Simulation summary

1. bare β-Si3N4(0001), reaction SiH(NMe2)3 → SiH(NMe2)2* + NMe2* (dissociative adsorption), slab area 1.50 nm² per cell: transition-state theory on RPBE//r2SCAN+rVV10 (remark: r2SCAN+rVV10 missed its lab check on barriers; a higher saddle may lie on the way) log10 of the rate constant (s⁻¹) for reaction from the adsorbed state at 100 °C 9.4, log10 of the rate constant (s⁻¹) for reaction from the adsorbed state at 200 °C 10.3, log10 of the rate constant (s⁻¹) for reaction from the adsorbed state at 300 °C 10.9, log10 of the rate constant (s⁻¹) for reaction from the adsorbed state at 400 °C 11.3